TiTa2NbC4 (space group P4/mmm) | r²SCAN | lattice constant a 3.142 Å | lattice constant c 8.854 Å
monoclinic SrRu2Ga5 (space group C2/m) | HISS | volume 18.4 Å³ per atom
Hf4Ir3Cu (space group I4/mmm), Ag substituting for Ir (8-fold site), 1 in 12 | GGA-PBEsol | density of states within about 0.4 eV of the Fermi level 0.642 states/eV per atom
tetragonal Ti6In2N (space group P4/mmm), lead dopant on an indium site (PbIn), 1 in 8 | GGA-PBEsol | density of states within about 0.4 eV of the Fermi level 1.168 states/eV per atom
hexagonal vanadium diboride, gadolinium dopant on a vanadium site (Gd_V), 1 in 8 | GGA-PBEsol | substitution energy 2.47 eV
rhombohedral GeSb2Te4 (GST124) (space group R3m), ruthenium dopant on a germanium site (RuGe), 1 in 4 | HSE | theoretical gap between filled and empty levels 0.019 eV
Ti2RuSi2, (100) slab, about 9 Å thick (on the ordered crystal's own axes), with Ta for the outermost Ti | GGA-PBEsol | work function 4.45 eV
RuPt (space group P4/mmm), (110) surface, 9.5 Å film | r²SCAN | density of states within about 0.2 eV of the Fermi level 1.365 states/eV per atom
cubic Sc2Zr6SO (space group Fm-3m) | GGA-PBEsol | volume 20.3 Å³ per atom
monoclinic Mo6C5 (space group C2/m) | GGA-PBEsol | formation energy -0.04 eV per atom
Cs2AgIrCl6 (space group Fm-3m) | GGA-PBEsol | elastic constant C44 14.19 GPa | Poisson's ratio (Hill average) 0.334 | longitudinal speed of sound in a polycrystal 3.292 km/s | transverse speed of sound in a polycrystal 1.645 km/s | elastic Debye temperature 186.9 K
monoclinic Sc6Ag5Bi (space group C2/m), niobium dopant on a scandium site (NbSc) (next to 6 Ag, 2 Bi and 6 Sc), 1 in 12 | GGA-PBEsol | substitution energy 1.67 eV